orthorhombic Be2 Hg1 S5 Zn2 (Cmc2₁, orthorhombic), phosphorus-on-sulfur substitution (P_S) by the study of a defect (r2SCAN+rVV10, along one configuration coordinate) → total Huang-Rhys (HR) factor of the defect centre 7.5, RT width of the acceptor PL band 0.34 eV
monoclinic K1 O6 Se2 Tl3 (C2/m, monoclinic), nitrogen-on-oxygen substitution (N_O) by the study of a defect (r2SCAN, along one configuration coordinate) → total Huang-Rhys (HR) factor of the defect centre 15.3, RT width of the acceptor PL band 0.52 eV
YBi3O6 (R-3), Pb on Bi's site by the study of a defect (r2SCAN, along one configuration coordinate) → total Huang-Rhys (HR) factor of the defect centre 18.8, RT width of the acceptor PL band 0.60 eV
Li4Zn3S5 (R3m), P on S's site by the study of a defect (r2SCAN, along one configuration coordinate) → total Huang-Rhys (HR) factor of the defect centre 16.0